When Al(N(CH3)2)F on the Al-terminated Al3Ta(110) surface is calculated with rev-vdW-DF2, the shortest bond from adsorbate Al to surface Ta is 2.65 Å, the shortest bond from adsorbate Al to surface Al is 2.77 Å, the shortest bond from adsorbate N to surface Al is 2.03 Å, the Al-N bond length within the adsorbate is 1.95 Å, the C-N bond length within the adsorbate is 1.48 Å and the Al-F bond length within the adsorbate is 1.69 Å.